Calculated properties

1. vacancy-ordered double perovskite cesium hexaiodoplatinate(111) surface, t_film = 13.0 Å: HSE06@PBE ionization potential 6.0 eV
2. InGaAlAs3(11-20) surface (space group P3m1), t_film = 8.2 Å: LAK ionization potential 5.4 eV
3. CdHg2Te3(010) surface (space group Imm2), t_film = 13.8 Å: DFT (PBEsol) ionization potential 5.0 eV
4. ordered BiSbSe0.5Te2.5, two-dimensional crystal: r2SCAN+D4 ionization potential 5.2 eV